DFT results

With transition-state theory on rev-vdW-DF2//r²SCAN+rVV10 (no better than guessing on published processes), we obtain for the initial uptake of pentakis(dimethylamido)tantalum after the inhibitor acetylacetone (enol) (100 Pa; a layer with a one-molecule gap in each cell wherever it stays) on bare W(110) versus methylated amorphous SiO$_2$ (a model of SiOCH), with 2.8 Si-CH$_3$ and 1.4 OH per nm² (precursor gas at 10 Pa) (remark: this method missed its lab check on sticking probabilities; first steps on ideal surfaces, not a film's selectivity; one patch of a glass that a learned potential made; the slab may have a lower form; this approach missed its lab check on selectivity; uptake on W(110) is rough) a log10 of the uptake rate on W(110) over that on SiOCH (150 °C) of -16.0 and a log10 of the uptake rate on W(110) over that on SiOCH (250 °C) of -15.0.